Calculated properties

Bi24ZrSb7Te48 [Cm]; r2SCAN+rVV10; mean atomic volume 35.2 Å³ per atom
Ti7SnO16 [P1]; r2SCANh; calculated energy gap 3.78 eV